Crystal	Case	Method	Remark	Result
the reaction SiH4* + Cl* → SiH3* + HCl* on Rh(111) precovered with 6.0 Cl per nm²	1.01 nm² cell	RPBE//rev-vdW-DF2	a bond is so stretched that an adsorbate may be little more than its pieces; an adsorbed state may be short-lived	Ea of the reverse step, with the products adsorbed apart as the reference 0.69 eV
silicon-assisted abstraction MoO₂Cl₂* + Si* → MoO₂Cl* + SiCl* on Mo(110) precovered with 16.9 Si per nm²	in-plane cell area 1.12 nm²	r²SCAN+rVV10//rev-vdW-DF2	the same calculation in rev-vdW-DF2 missed its lab check on clean surfaces' barriers; the surface itself rearranges	Ea of the reverse step, with the products adsorbed apart as the reference 1.53 eV
CHCO(ads) → CHC(ads) + O(ads) on Ru(0001) at an O precoverage of 11.8 nm⁻²	in-plane cell area 1.02 nm²	r²SCAN+rVV10//rev-vdW-DF2	the same calculation in rev-vdW-DF2 missed its lab check on clean surfaces' barriers	Ea of the reverse step, with the products adsorbed apart as the reference 1.89 eV; TS energy shift, covered minus clean surface, gas-referenced 2.54 eV